Computed values

Within PBEsol, NaLiCu2O2 (Immm) (remark: doubtful) is found to have a hole mass (harmonic mean over directions) of 2.798 m_e.
LiAg3Mg2C4O12 (P1) was studied in r²SCAN+rVV10 (remark: doubtful), where its hole mass (harmonic mean over directions) equals 6.898 m_e.
Within PBEsol, Cd4SnSiO8 (C2/m) (remark: doubtful) is found to have a hole mass (harmonic mean over directions) of 1.646 m_e.
HfZrO4 (hafnium zirconate) (C2/m) was studied in rev-vdW-DF2 (remark: doubtful), where its hole mass (harmonic mean over directions) equals 2.565 m_e.
An ultrathin sheet of SnO (tin(II) oxide) (Pmn2_1) (3-layer-thick film) was studied in PBE+D3(BJ) (remark: doubtful), where its hole mass (harmonic mean over directions) equals 1.860 m_e.
Within PBEsol, MgCd2Zn3O6 (R3) is found to have a hole mass (harmonic mean over directions) of 0.404 m_e and an energy of mixing from MgZnO2 and CdZnO2 in the P3m1 structure of -3.100 meV/atom.
SrHBr (P4/nmm) was studied in PBEsol+D3, where its hole mass (harmonic mean over directions) equals 0.692 m_e.
Cs4Hg2TeS3 (Pm) was studied in PBE+D3(BJ) (remark: doubtful), where its hole mass (harmonic mean over directions) equals 1.270 m_e.
AlB2P3 (I-4m2) was studied in PBE, where its hole mass (harmonic mean over directions) equals 0.316 m_e.
Within LAK, YSc2AlN4 (P2/m) is found to have a hole mass (harmonic mean over directions) of 0.382 m_e.
An ultrathin sheet of 2H-gallium monosulfide (1L) was studied in PBE+D3(BJ), where its hole mass (harmonic mean over directions) equals 4.347 m_e.
Within PBE+rVV10L, ScInGa2O6 (P-3m1) is found to have a hole mass (harmonic mean over directions) of 2.286 m_e.
An ultrathin sheet of H2CdO2 (P-3m1) (4-layer-thick film) was studied in PBE+D3(BJ) (remark: doubtful), where its hole mass (harmonic mean over directions) equals 1.078 m_e.
Within r²SCAN+D3(BJ), an ultrathin sheet of HfZrSe4 (C2/m) (2-layer-thick film) is found to have a hole mass (harmonic mean over directions) of 0.200 m_e.
Within PBEsol, TiSnSi2O8 (P3) is found to have a hole mass (harmonic mean over directions) of 1.527 m_e.
Within PBE, Ge2HfSi3N8 (Pm) (remark: doubtful) is found to have a hole mass (harmonic mean over directions) of 1.417 m_e.
Li2GeWO6 (R-3) was studied in PBE, where its hole mass (harmonic mean over directions) equals 2.282 m_e, its shear modulus (Hill average) equals 108.3 GPa, its Young's modulus (Hill average) equals 265.3 GPa, its elastic constant C11 equals 288.3 GPa and its elastic constant C12 equals 66.36 GPa.
Within r2SCAN, CdI2-type nickel(IV) oxide (remark: doubtful) is found to have a hole mass (harmonic mean over directions) of 3.488 m_e.
Within r2SCAN, GaAlSbAs (Cm) is found to have a hole mass (harmonic mean over directions) of 0.139 m_e.
Within PBEsol, an ultrathin sheet of BN (boron nitride) (P-6m2) (1L) is found to have a hole mass (harmonic mean over directions) of 0.633 m_e.
Within PBEsol, WMoO6 (Pmc2_1) is found to have a hole mass (harmonic mean over directions) of 1.683 m_e.
Within PBE, ScIn3O6 (R3) (remark: doubtful) is found to have a hole mass (harmonic mean over directions) of 2.052 m_e.
KNa2Nb3O9 (P3m1) was studied in AM05 (remark: doubtful), where its hole mass (harmonic mean over directions) equals 1.638 m_e.
Within AM05, Cd8SSeTe6 (Pmm2) is found to have a hole mass (harmonic mean over directions) of 0.145 m_e.